Calculated properties

Task: estimate the r2SCAN meta-GGA result for an O atom (bonded to 2 In and 2 Zn; 2.61 Å from the defect) at an O vacancy holding two H (charge 0; as two H on metals; the missing O was bonded to 3 In and 1 Zn; nearest metals Zn at 1.9 Å, In at 2.1 Å, In at 2.2 Å, In at 2.8 Å and In at 3.0 Å) in amorphous In-Zn-O with In:Zn = 1:1 (remark: not checked against measurements; a learned potential made the glass; with the core hole its sign may differ).
Answer: initial-state O 1s core-level shift (CLS) from the mean O binding energy in the defect-free film -0.01 eV and defect-induced initial-state shift in the O 1s binding energy of the same atom -0.10 eV

Task: estimate the G0W0@ωB97X-D3(BJ)//ωB97X-D3(BJ) result for gaseous ZnCl2(CO) (name: carbonyldichlorozinc) (remark: not checked against measurements).
Answer: binding energy of occupied level 2 counted down from the HOMO, degenerate levels counted once 11.7 eV, binding energy of occupied level 3 counted down from the HOMO, degenerate levels counted once 11.9 eV, binding energy of occupied level 4 counted down from the HOMO, degenerate levels counted once 12.7 eV, binding energy of occupied level 5 counted down from the HOMO, degenerate levels counted once 13.2 eV, binding energy of occupied level 6 counted down from the HOMO, degenerate levels counted once 16.1 eV and binding energy of occupied level 7 counted down from the HOMO, degenerate levels counted once 18.1 eV

Q: What does rev-vdW-DF2//r²SCAN+rVV10 give for the reaction Al* + 3 F* + 3 SiBr4(g) → Al vacancy + AlBr3(g) + 3 SiFBr3(g) at a top Al atom (originally bonded to 5 F) on α-AlF<sub>3</sub> (11-20) (1.39 nm² cell) (remark: r2SCAN+rVV10 missed its lab check on which materials etch)?
A: The overall reaction energy, normalized per atom removed is 2.81 eV.

Task: estimate the rev-vdW-DF2 result for the band of the Si-O stretch of O bonded to Hf and Si (mixed with the motion of the slab's own bonds; the lower in wavenumber of 2 such; one mode per cell) at the reacting site before the step O-H* + (O)2Hf(C5H5)(NMe2)* → (O)3Hf(C5H5)* + HNMe2 (earlier: HfCp(NMe2)3 binds at O-H and loses NMe2 as HNMe2, then the grafted group loses NMe2 as HNMe2 to another O-H) on amorphous SiO<sub>2</sub> with 4.1 OH/nm² (1.5 nm² cell) (remark: such values missed their lab check in r2SCAN+rVV10; one small patch, and a learned potential made the glass).
Answer: harmonic frequency ω 928 cm-1